At the r2SCAN on r2SCAN+rVV10 geometries level, reacted Si2Cl6 (split into Cl3Si2 (on Ru) and 3 × Cl (on Al and Ru)) on bare RuAl(110) surface (surface coverage 1.00 nm⁻²) (remark: other products may be lower) shows a WF after adsorption of 5.10 eV.
At the r2SCAN+rVV10 with HSE06 band edges level, a magnesium interstitial (Mgᵢ) in trigonal Te in P3₁21 (dopant-favourable growth limit, μ_Mg − μ_Mg(elemental) = -2.15 eV) (remark: an unsure finite-size correction; a lower state may be missing; not checked against measurements) shows a ΔE_f(q = +2) with the Fermi energy at the VBM of 1.10 eV, a ΔE_f(q = 0) with the Fermi energy at the VBM of 2.25 eV and a defect formation enthalpy with the Fermi energy at midgap of 1.71 eV.